[rVV10] Sn4SeS5Te2 (space group P1): formation energy = -0.3 eV/atom
[DFT (r2SCAN)] GaRh3 (space group Fm-3m, no. 225): formation energy = -0.2 eV/atom